First-principles data

formula, system, theory, remark, "⟨E_onset⟩ of the O K edge (mean of 9 sites coordinated to 2 In + 1 Ga + 1 Zn, σ_abs = 0.25 Mb, broadening 1 eV, aligned to exp. ZnO peak) [eV]", "onset energy of oxygen K-shell absorption (0.25 Mb crossing, 1 eV spectral broadening, calibrated with the measured ZnO peak, average of the 6 atoms with bonds to 3 In and 1 Ga) [eV]", "onset energy of oxygen K-shell absorption (0.25 Mb crossing, 1 eV spectral broadening, calibrated with the measured ZnO peak, average of the 4 atoms with bonds to 3 In and 1 Zn) [eV]", "onset energy of oxygen K-shell absorption (0.25 Mb crossing, 1 eV spectral broadening, calibrated with the measured ZnO peak, average of the 6 atoms with bonds to 1 In and 2 Ga) [eV]", "⟨E_onset⟩ of the O K edge (mean of 6 sites coordinated to 1 In + 1 Ga + 1 Zn, σ_abs = 0.25 Mb, broadening 1 eV, aligned to exp. ZnO peak) [eV]", "⟨E_onset⟩ of the O K edge (mean of 9 sites coordinated to 1 In + 1 Ga + 2 Zn, σ_abs = 0.25 Mb, broadening 1 eV, aligned to exp. ZnO peak) [eV]"
amorphous InGaZnO4, O atom (of those within 4 Å) whose 1s level changes most at an O vacancy (charge +2), r2SCAN with half a core hole, such values missed their lab check; a learned potential made the glass; some sites include a lasting rearrangement of the glass, 531.62, 531.53, 531.45, 532.20, 531.52, 532.07